Calculated properties

When tetragonal ordered Ba0.75Ca0.25Se [P4/mmm, no. 123] is calculated with DFT-PBEsol, the θ_D from elastic constants is 230.1 K.
We ran optB88-vdW on ZnZr3 [Cmcm] and found that its electronic DOS in a window of about ±0.2 eV centered on the Fermi energy is 1.338 states/eV per atom.
We ran DFT-PBEsol on tetragonal TiGeO4 [I-4m2, no. 119] ((001)-plane biaxial strain: +1%) and found that its cell volume per atom is 11.2 Å3/atom.
When orthorhombic CaAgZnAl2 [Imm2, no. 44] is calculated with hybrid DFT (HSE06) (remark: doubtful: it includes the strain energy of another functional's geometry), the formation energy per atom is -0.21 eV/atom.